DFT results

Ge(001)–HfO₂ interface, Ge dangling bond (backed by three Ge) with added Cl (charge 0; 0.2 Å into the amorphous HfO2 from the interface; nearest its centre are Cl at 1.1 Å, Ge at 1.1 Å and Ge at 3.0 Å) in a stack
functional: PBEsol on HSE06 geometries
remark: atoms' shifts narrowly missed their lab check; one small model of the interface; includes a wider rearrangement of the stack
defect-induced initial-state Hf 4f core-level shift for one atom 4.1 Å from the defect center: 0.23 eV
defect-induced initial-state O 1s core-level shift for one atom 4.1 Å from the defect center: -0.14 eV
defect-induced initial-state O 1s core-level shift for one atom 4.4 Å from the defect center: 0.16 eV
initial-state ΔBE(Ge 2p) due to the defect (avg. of 2 atoms, 4.5 Å from defect center): 0.08 eV